Simulation summary

With r²SCAN+rVV10, we obtain for the Mn4GaAl5(100) surface (No. 12) (5.9 Å thick) (remark: doubtful: it includes the strain energy of another functional's geometry) a surface energy of 1.84 J m-2.
Calculations on Eu2Ca4Sn3Pb5 (C2) with MACE-MPA-0 (machine-learned potential) yield a highest Γ-point phonon frequency of the simulation cell of 159.6 1/cm and a mixing energy relative to EuCa2Sn4 and EuCa2Pb4 in the Immm structure of 1.004 meV per atom.